DFT results

With r²SCAN+rVV10, we obtain for monoclinic CrFe₃As₃ (space group P2₁/m) a density of 7.22 g/cm3, an E_compound − E_competing phases of 84 meV/atom, a crystal binding energy relative to isolated atoms of 4.07 eV per atom and a total density of states (TDOS) at EF of 0.51 per eV per atom.

Calculations on scottyite (BaCu₂Si₂O₇) with HSE06 yield a calculated electronic band gap of 4.23 eV.